1. Lu2Y2N3F3 (space group Pm): DFT-PBE mean distance from Lu to its 7 nearest neighbours 2.321 Å
2. Ga7AlSb2PAs5 (space group Pm): DFT-PBE (remark: doubtful: it includes the strain energy of another functional's geometry) energy of mixing from Ga7AlP3As5 and Ga7AlSb3As5 in the Pm structure 11.74 meV/atom
3. Ir4ZnAlB4 (space group C2/m), (110) surface, 5.7 Å film: DFT-PBE (remark: doubtful: it includes the strain energy of another functional's geometry) surface energy 2.38 J/m2
4. MoSeTe (space group Pmma), Bi substituting for Mo (next to 2 Se and 4 Te), 1 in 8: r2SCAN+rVV10 (remark: doubtful: the moment doesn't fit the electron count, so bands are partly filled on this k-mesh) theoretical gap between filled and empty levels 0.000 eV